In-Zn-O in the amorphous phase (In:Zn at. ratio 1:2), O atom (bonded to 1 In and 3 Zn; 3.92 Å from the defect) at interstitial H (charge +1; as a hydroxyl; nearest metals Zn at 2.5 Å, Zn at 2.6 Å, In at 2.6 Å, In at 2.6 Å and Zn at 2.8 Å) by HSE06 on r2SCAN geometries (remark: such values missed their lab check; a learned potential made the glass) => C_Q(¹⁷O) 1.80 MHz
In-Zn-O in the amorphous phase (In:Zn at. ratio 2:1), O atom (bonded to 3 In at 2.12 to 2.23 Å), sample 1, generated by quenching, no defect introduced by r2SCAN with semicore states (remark: such values missed their lab check; a learned potential made the glass) => C_Q(¹⁷O) 3.92 MHz
melt-quenched amorphous InGaZnO4 (quench rate 3 K/ps), O atom (bonded to 1 In, 1 Ga and 2 Zn; 3.68 Å from the defect) at interstitial H (charge +1; as a hydroxyl; nearest metals Zn at 2.5 Å, In at 2.6 Å, Ga at 2.9 Å, Zn at 2.9 Å and Zn at 3.1 Å) by HSE06 on r2SCAN geometries (remark: such values missed their lab check; a learned potential made the glass; includes a lasting rearrangement of the glass) => C_Q(¹⁷O) -1.83 MHz
amorphous In-Ga-Zn-O (In:Ga:Zn = 3:1:1), O atom (bonded to 2 In and 2 Zn at 1.88 to 2.25 Å), sample 3, generated by quenching, no defect introduced by r2SCAN (remark: such values missed their lab check; a learned potential made the glass) => C_Q(¹⁷O) -2.31 MHz, quadrupolar asymmetry parameter ηQ 0.20
Ga-Zn-O in the amorphous phase (Ga:Zn at. ratio 1:1), O atom (bonded to 3 Ga; 3.51 Å from the defect) at interstitial H (charge -1; as a hydroxyl; nearest metals Ga at 2.4 Å, Zn at 2.4 Å, Ga at 2.7 Å, Ga at 2.8 Å and Ga at 2.8 Å) by r2SCAN (remark: such values missed their lab check; a learned potential made the glass; metals trap two of the electrons, and in HSE06 such forms are almost never as stable as charge +1; includes a lasting rearrangement of the glass) => C_Q(¹⁷O) 6.01 MHz, quadrupolar asymmetry parameter ηQ 0.52
amorphous In-Ga-Zn oxide (In:Ga:Zn = 4:2:3), O atom (bonded to 2 In and 2 Zn; 3.25 Å from the defect) at interstitial H (charge +1; as a hydroxyl; nearest metals Zn at 2.4 Å, In at 2.5 Å, Zn at 2.5 Å, In at 2.6 Å and In at 2.6 Å) by r2SCAN (remark: such values missed their lab check; a learned potential made the glass) => C_Q(¹⁷O) 2.80 MHz, quadrupolar asymmetry parameter ηQ 0.71
amorphous In-Ga-Zn oxide (In:Ga:Zn = 1:1:2), O atom (bonded to 2 Ga and 2 Zn at 1.84 to 2.44 Å), defect-free, quenched sample 5 by r2SCAN (remark: such values missed their lab check; a learned potential made the glass) => C_Q(¹⁷O) 2.99 MHz, quadrupolar asymmetry parameter ηQ 0.85
amorphous In-Ga-Zn-O (In:Ga:Zn = 2:2:1), O atom (bonded to 1 In, 1 Ga and 1 Zn; 3.89 Å from the defect) at interstitial H (charge +1; as a hydroxyl; nearest metals Ga at 2.4 Å, In at 2.5 Å, Ga at 2.5 Å, Zn at 2.6 Å and Ga at 2.9 Å) by HSE06 on r2SCAN geometries (remark: such values missed their lab check; a learned potential made the glass) => C_Q(¹⁷O) 3.93 MHz
amorphous In-Ga-Zn-O (In:Ga:Zn = 5:1:6), O atom (bonded to 1 In, 1 Ga and 1 Zn; 3.81 Å from the defect) at an O vacancy holding one H (charge -1; as H on metal; the missing O was bonded to 1 In, 1 Ga and 1 Zn; nearest metals Ga at 1.6 Å, In at 2.2 Å, Zn at 2.9 Å, In at 3.3 Å and In at 3.5 Å) by r2SCAN (remark: such values missed their lab check; a learned potential made the glass; it may ionize in a larger cell; metals trap two of the electrons, and in HSE06 such forms are almost never as stable as charge +1) => C_Q(¹⁷O) -4.43 MHz, quadrupolar asymmetry parameter ηQ 0.58
amorphous In-Ga-Zn-O (In:Ga:Zn = 3:1:2), O atom (bonded to 3 In and 1 Zn at 2.02 to 2.32 Å), sample 5, generated by quenching, no defect introduced by r2SCAN (remark: such values missed their lab check; a learned potential made the glass) => C_Q(¹⁷O) 1.79 MHz, quadrupolar asymmetry parameter ηQ 0.57
In-Zn-O in the amorphous phase (In:Zn at. ratio 1:3), O atom (bonded to 1 In and 3 Zn; 2.91 Å from the defect) at interstitial H (charge -1; as H on metal; nearest metals Zn at 1.7 Å, Zn at 1.7 Å, Zn at 2.6 Å, Zn at 2.6 Å and Zn at 2.7 Å) by r2SCAN (remark: such values missed their lab check; a learned potential made the glass; usually not the lowest form at this charge) => C_Q(¹⁷O) -2.92 MHz, quadrupolar asymmetry parameter ηQ 0.25
amorphous In-Ga-Zn-O (In:Ga:Zn = 2:1:2), O atom (bonded to 2 In and 2 Zn; 3.44 Å from the defect) at interstitial H (charge +1; as a hydroxyl; nearest metals Ga at 2.3 Å, Zn at 2.5 Å, In at 2.5 Å, Ga at 2.6 Å and Zn at 2.9 Å) by HSE06 on r2SCAN geometries (remark: such values missed their lab check; a learned potential made the glass) => C_Q(¹⁷O) 2.69 MHz
amorphous In-Ga-Zn oxide (In:Ga:Zn = 2:1:1), O atom (bonded to 3 In and 1 Ga at 1.83 to 2.58 Å), defect-free, quenched sample 5 by LAK on r2SCAN geometries (remark: such values missed their lab check; a learned potential made the glass) => C_Q(¹⁷O) 3.43 MHz
amorphous In-Ga-Zn-O (In:Ga:Zn = 3:2:1), O atom (bonded to 1 In, 2 Ga and 1 Zn; to 1 In, 1 Ga and 1 Zn without the defect; 2.60 Å from the defect) at interstitial H (charge -1; as H on metal; nearest metals Ga at 1.6 Å, In at 2.5 Å, In at 2.7 Å, Ga at 3.2 Å and Ga at 3.3 Å) by r2SCAN (remark: such values missed their lab check; a learned potential made the glass; usually not the lowest form at this charge; includes a lasting rearrangement of the glass) => C_Q(¹⁷O) 2.72 MHz, quadrupolar asymmetry parameter ηQ 0.33
amorphous In2O3, O atom (bonded to 4 In; 2.65 Å from the defect) at an O vacancy holding one H (charge +1; as H on metal; the missing O was bonded to 4 In; nearest metals In at 2.0 Å, In at 2.1 Å, In at 2.4 Å, In at 2.4 Å and In at 3.7 Å) by HSE06 on r2SCAN geometries (remark: such values missed their lab check; a learned potential made the glass) => C_Q(¹⁷O) 1.34 MHz
amorphous In-Ga-Zn-O (In:Ga:Zn = 5:1:3), O atom (bonded to 2 In and 2 Zn; 3.42 Å from the defect) at an O vacancy (charge 0; the missing O was bonded to 4 In; nearest metals In at 1.7 Å, In at 1.9 Å, In at 2.1 Å, In at 2.6 Å and Zn at 3.2 Å) by HSE06 on r2SCAN geometries (remark: such values missed their lab check; a learned potential made the glass; it may ionize in a larger cell) => C_Q(¹⁷O) -2.66 MHz
In-Zn-O in the amorphous phase (In:Zn at. ratio 1:1), O atom (bonded to 3 In and 1 Zn; to 4 In without the defect; 3.51 Å from the defect) at interstitial H (charge +1; as a hydroxyl; nearest metals In at 2.5 Å, In at 2.7 Å, In at 2.7 Å, Zn at 2.8 Å and Zn at 2.9 Å) by r2SCAN (remark: such values missed their lab check; a learned potential made the glass; includes a lasting rearrangement of the glass) => C_Q(¹⁷O) 2.42 MHz, quadrupolar asymmetry parameter ηQ 0.53
amorphous In-Ga-Zn-O (In:Ga:Zn = 1:3:6), O atom (bonded to 1 Ga and 3 Zn; 3.30 Å from the defect) at an O vacancy holding two H (charge 0; as two H on metals; the missing O was bonded to 1 Ga and 3 Zn; nearest metals Ga at 1.9 Å, Zn at 2.0 Å, Zn at 2.0 Å, Zn at 2.3 Å and Ga at 3.4 Å) by r2SCAN (remark: such values missed their lab check; a learned potential made the glass) => C_Q(¹⁷O) -3.49 MHz, quadrupolar asymmetry parameter ηQ 0.39
amorphous Ga2O3 (a-Ga2O3), O atom (bonded to 3 Ga; 3.08 Å from the defect) at interstitial H (charge +1; as a hydroxyl; nearest metals Ga at 2.4 Å, Ga at 2.4 Å, Ga at 2.7 Å, Ga at 2.7 Å and Ga at 2.7 Å) by LAK on r2SCAN geometries (remark: such values missed their lab check; a learned potential made the glass) => C_Q(¹⁷O) 5.68 MHz
In-Ga-O in the amorphous phase (In:Ga at. ratio 1:1), O atom (bonded to 2 In and 1 Ga; 2.02 Å from the defect) at an O vacancy (charge +2; the missing O was bonded to 4 In; nearest metals In at 2.1 Å, In at 2.2 Å, In at 2.5 Å, In at 2.7 Å and Ga at 3.7 Å) by r2SCAN (remark: such values missed their lab check; a learned potential made the glass) => C_Q(¹⁷O) 5.92 MHz, quadrupolar asymmetry parameter ηQ 0.13
amorphous In-Ga-Zn-O (In:Ga:Zn = 1:1:4), O atom (bonded to 1 In and 3 Zn; 3.90 Å from the defect) at an O vacancy (charge +2; the missing O was bonded to 1 Ga and 3 Zn; nearest metals Zn at 2.2 Å, Zn at 2.4 Å, Ga at 2.4 Å, Zn at 2.6 Å and Ga at 3.1 Å) by r2SCAN (remark: such values missed their lab check; a learned potential made the glass) => C_Q(¹⁷O) -3.30 MHz, quadrupolar asymmetry parameter ηQ 0.04
amorphous In-Ga oxide (In:Ga = 3:1), O atom (bonded to 4 In; 3.18 Å from the defect) at an O vacancy (charge +2; the missing O was bonded to 4 In; nearest metals In at 2.3 Å, In at 2.3 Å, In at 2.5 Å, In at 3.0 Å and In at 3.2 Å) by LAK on r2SCAN geometries (remark: such values missed their lab check; a learned potential made the glass; includes a lasting rearrangement of the glass) => C_Q(¹⁷O) 3.81 MHz
In-Ga-O in the amorphous phase (In:Ga at. ratio 1:5), O atom (bonded to 3 Ga at 1.83 to 1.90 Å), sample 1, generated by quenching, no defect introduced by LAK on r2SCAN geometries (remark: such values missed their lab check; a learned potential made the glass) => C_Q(¹⁷O) 5.85 MHz
amorphous In-Ga-Zn-O (In:Ga:Zn = 1:4:1), O atom (bonded to 1 In and 2 Ga; 2.79 Å from the defect) at interstitial H (charge -1; as H on metal; nearest metals In at 1.9 Å, In at 2.0 Å, Zn at 2.8 Å, In at 2.9 Å and Ga at 3.2 Å) by r2SCAN (remark: such values missed their lab check; a learned potential made the glass; usually not the lowest form at this charge) => C_Q(¹⁷O) 4.61 MHz, quadrupolar asymmetry parameter ηQ 0.34